Crystal, Symmetry, System, Functional, QTAIM atomic charge of O in the ground state [e], Bader charge difference Δq of O (defective minus pristine crystal) [e]
monoclinic HfO2, P21/c, "Mg substitutional on Hf adjacent to a Ti substitutional on Hf, charge -2, atom: O with 1 Ti at 1.80 Å, 1 Mg at 2.09 Å and 1 Hf at 2.14 Å, 1.8 Å from the defect", r²SCAN, -1.20, 0.09